Simulation summary

rigid-ion Morse (force field) predicts that Mg3Zn4O7 in No. 8 (Cm order with 52% unlike pairs) has an energy relative to the Cm order with 48% unlike pairs of -0.063 meV/atom.